* CoPtAl2 (P21): r2SCAN meta-GGA E<sub>f</sub> -0.75 eV atom⁻¹
* MgS (Pmmn), Au<sub>Mg</sub> defect (site 2 of 2), 1 in 24: DFT-LDA (remark: doubtful: it includes the strain energy of another functional's geometry) substitutional energy 4.39 eV
* (0001)-oriented Pt<sub>3</sub>Te<sub>8</sub> surface (R-3), 10.8 Å film: DFT-LDA work function φ 4.89 eV
* Al4CO4 (Cmc21), Se substituting for C, 1 in 6: PBEsol+D3(BJ) (remark: doubtful: it includes the strain energy of another functional's geometry) substitutional energy 3.67 eV
* RuSr<sub>2</sub>NaO<sub>6</sub> (P2<sub>1</sub>/c), Na<sub>Sr</sub><sup>0</sup> defect, 40-atom cell: DFT (PBEsol) (remark: doubtful: the moment doesn't fit the electron count, so bands are partly filled on this k-mesh) cell spin magnetic moment 2.223 μ_B, max. atomic spin moment m<sub>s</sub> 0.321 μ_B
* YCaNaF<sub>6</sub> (P3), H<sub>i</sub><sup>0</sup> defect, 27-atom cell: DFT (PBEsol) (remark: doubtful) max. atomic spin moment m<sub>s</sub> 0.672 μ_B
* Al<sub>2</sub>Mo<sub>3</sub>NbC<sub>2</sub> (P3m1), Sn<sub>Al</sub> defect (next to 6 Al, 3 Mo and 3 Nb), 1 in 8: r2SCAN meta-GGA substitutional energy 0.94 eV
* CoLi<sub>2</sub>GeS<sub>4</sub> (Pc), S<sub>i</sub><sup>0</sup> defect, 32-atom cell: SOGGA cell spin magnetic moment 9.999 μ_B, max. atomic spin moment m<sub>s</sub> 2.200 μ_B
* Al<sub>8</sub>PAs<sub>5</sub>Sb<sub>2</sub> (Cm), V<sub>Sb</sub><sup>0</sup> defect (site 1 of 2), 48-atom cell, from the pure elements: SevenNet-l3i5 (machine-learned potential) energy of formation 2.11 eV
* POF (P2<sub>1</sub>), V<sub>F</sub><sup>0</sup> defect, 36-atom cell, from the pure elements: SevenNet-l3i5 (machine-learned potential) (remark: doubtful: it includes the strain energy of another functional's geometry) energy of formation 4.24 eV
* (0001)-oriented AlCu<sub>3</sub> surface (P6<sub>3</sub>/mmc), 8.4 Å film: HSE12s (remark: doubtful) density of electronic states g(E) within roughly 0.2 eV on either side of the Fermi level 0.287 states/eV per atom
* Hf<sub>4</sub>S<sub>5</sub>Te<sub>3</sub> (Pm), V<sub>Hf</sub><sup>0</sup> defect (site 4 of 4), 24-atom cell, from the pure elements: rVV10 energy of formation 4.48 eV
* Ru7Ni3 (P-6m2), Co substituting for Ru (site 2 of 4), 4.76% Co: r2SCAN meta-GGA density of electronic states g(E) within roughly 0.4 eV on either side of the Fermi level 1.054 states/eV per atom, spin polarization near the Fermi level -25.94 %, cell spin magnetic moment 8.134 μ_B, max. atomic spin moment m<sub>s</sub> 1.515 μ_B
* Au4In3Sn3 (P3m1), Cu substituting for Au (site 1 of 4), 1 in 12: r2SCAN meta-GGA unit-cell edge length a 4.513 Å, length of lattice vector c 13.23 Å, doped-site bond distance d<sub>avg</sub>, averaged over the 8 nearest neighbours 2.745 Å, relative change in mean atomic volume -1.306 %
* Al<sub>3</sub>Ga<sub>2</sub>In<sub>3</sub>As<sub>8</sub> (Cm), V<sub>In</sub><sup>0</sup> defect (site 2 of 3), 48-atom cell, from the pure elements: DFT (PBEsol) (remark: doubtful) energy of formation 2.88 eV
* LiVF6 (C2/m), O substituting for F (site 2 of 2), 4.17% O: DFT (PBEsol) unit-cell edge length a 9.222 Å, b 5.399 Å, length of lattice vector c 5.346 Å, average distance from the dopant site to its nearest neighbor 1.780 Å, relative change in mean atomic volume 0.628 %
* Ni3Te2Se4 (C2/m), (110) surface, 14.4 Å film: HSE06 hybrid DFT (remark: doubtful: it includes the strain energy of another functional's geometry) specific surface energy 0.69 J m⁻²
* YSc2Pd4Zn (R-3m), Ga substituting for Zn, 1 in 4: MACE-MPA-0 (machine-learned potential) substitutional energy -0.33 eV
* Nb<sub>2</sub>Zr<sub>3</sub>Ge<sub>3</sub> (P6<sub>3</sub>/mcm), V<sub>Ge</sub><sup>0</sup> defect, 32-atom cell: DFT (PBEsol) density of electronic states g(E) within roughly 0.4 eV on either side of the Fermi level 0.631 states/eV per atom
* CdRb<sub>4</sub>P<sub>2</sub> (R-3m): r2SCAN meta-GGA unit-cell edge length a 5.960 Å, length of lattice vector c 27.77 Å
* (11-20)-oriented AlCuAg<sub>2</sub>Sc<sub>4</sub> surface (R-3m), 11.8 Å film: HISS calculated energy band gap 0.00 eV
* BaZrF6 (Cmme), (110) surface, 9.5 Å film: r²SCAN+D3(BJ)-ATM calculated energy band gap 6.94 eV
* (110)-oriented Co<sub>3</sub>Ti<sub>2</sub>Sc surface (P4/mmm), 8.4 Å film: PBEsol+DMFT maximum dynamically screened moment of a d shell in the paramagnetic state 0.258 μ_B, maximum instantaneous local moment of a d shell 1.645 μ_B, m*/m<sub>band</sub> 1.369
* (11-20)-oriented CuPt<sub>2</sub>Co surface (R3m), 6.7 Å film: DFT (PBEsol) total magnetic moment per atom 0.62 μB/atom
* Bi2Ge3O9 (P63/m): DD-PBE0 calculated width of the largest electronic gap close to E<sub>F</sub> 5.655 eV, calculated electronic gap between occupied and empty levels 5.655 eV
* V<sub>3</sub>NbTa<sub>4</sub>C<sub>8</sub> (Pmm2), B<sub>C</sub> defect (site 4 of 6), 1 in 16: rMS-RPBEl (remark: doubtful: it includes the strain energy of another functional's geometry) substitutional energy 0.18 eV
* PdRh<sub>4</sub>, film, in (001) orientation,, about 14 Å thick ({110} on the underlying cubic axes), with Co for the outermost Rh: HISS density of electronic states g(E) within roughly 0.2 eV on either side of the Fermi level 0.348 states/eV per atom, spin polarization near the Fermi level -51.80 %, max. atomic spin moment m<sub>s</sub> 2.474 μ_B
* SnSi<sub>3</sub>As<sub>4</sub>S<sub>4</sub> (P1): DFT-LDA (remark: doubtful) CBM effective mass 0.53 m_e
* PtPdV6SiGe3 (Pm): HSE06 hybrid DFT (remark: doubtful: it includes the strain energy of another functional's geometry) formation energy referenced to the Pm phases of PtPdV<sub>6</sub>Si<sub>4</sub> and PtPdV<sub>6</sub>Ge<sub>4</sub> 1.556 meV/atom
* ZnLaGe (Cmcm): HSE06 hybrid DFT V/N 23.2 A^3/atom
* RhIr<sub>7</sub> (Fm-3m), V<sub>Ir</sub><sup>0</sup> defect (next to 12 Ir), 32-atom cell: DFT-LDA density of electronic states g(E) within roughly 0.4 eV on either side of the Fermi level 1.031 states/eV per atom
* LuLa<sub>3</sub>O<sub>6</sub> (R-3), V<sub>O</sub><sup>0</sup> defect (site 2 of 2), 40-atom cell: HSE06 hybrid DFT calculated width of the largest electronic gap close to E<sub>F</sub> 3.691 eV, calculated electronic gap between occupied and empty levels 1.611 eV